Formula, Space group, Method, Modulus of elasticity in shear [GPa], Tensile modulus [GPa]
Ga₇Te₁₀, "R32, #155", r²SCAN, 16, 37
RbMoBr₃Cl₃, "Cm, #8", r²SCAN+U+rVV10, 6, 15
TlNb₆Te₃S₅, "P-6, #174", r²SCAN+rVV10, 54, 136
Sc₄Co₃Al₁₆, "P4/mmm, #123", r²SCAN, 73, 178
Cu₂HgSnTe₃Se, "Cm, #8", r²SCAN, 21, 54
ordered Ga₀.₂₅Al₁.₇₅O₃, "R-3, #148", r²SCAN, 155, 386
Ni3(BO3)2, Pnnm, r²SCAN, 82, 212
Ba2CdGa7, P-4m2, r²SCAN, 33, 83
Cu2ZnGeTeS3, P1, r²SCAN+rVV10, 34, 88
TlY5Te5, Cm, r²SCAN, 27, 68
K₂Th₂S₅, "Cmce, #64", r²SCAN+rVV10, 25, 63
Zr2AgCd, P4mm, r²SCAN, 36, 95
Cd3Hf2O7, Cmc21, r²SCAN, 67, 177
La₂Fe₂Se₅, "Cmc2₁, #36", r²SCAN, 30, 79
RaNiO₂, "Cmcm, #63", r²SCAN+U, 31, 82
Cu₂ZnSiTe₃S, "Cm, #8", r²SCAN+rVV10, 30, 78